Computed values

F_i in an a-HfO₂ stack between TiN(001) electrodes with 5.2 O/nm² in excess, 2.5 Å from the electrode's outer plane at interface 1, 8.6×10¹³ per cm²
functional: DFT-r2SCAN
remark: one site in one model; includes a wider rearrangement of the stack; not checked against measurements
formation energy at the electrode's Fermi level (against F2 molecules): -2.68 eV